α-cristobalite SiO2(101) with 4.9 Q3 silanols (single Si-OH) per nm², reaction O-InMe2* + H2O + H2O → O-InMe(OH)* + CH4 + H2O (co-reactant's ligand exchange; following O-H* + InMe3 → O-InMe2* + CH4; the grafted In is bonded to one O and one OH of the surface), 1.63 nm² surface cell / RPBE//r2SCAN+rVV10 (remark: not checked against measurements) / E_coads of both molecules before reaction, negative = bound: -0.60 eV / reaction energy ΔE, separated reactants → separated products: -0.87 eV / E(separated products, best site found) − E(separated reactants): -0.98 eV / reaction energy excluding product desorption (separated reactants to adsorbed products): -1.31 eV / desorption energy E_des of both volatile products: 0.43 eV